Calculated properties

With DFT (LDA), we obtain for ZrYP₂ (space group #166) a volume of 19.3 Å^3/atom.